Computed values

Within DD-r2SCANH with spin-orbit coupling, GeClF3 (R3m) is found to have an offset of the lowest direct gap above the band gap computed with DD-r²SCANH of 0.02 eV.

BeCO3 (Ama2) was studied in DD-r2SCANH, where its offset of the lowest direct gap above the band gap computed with DD-r²SCANH equals 0.29 eV.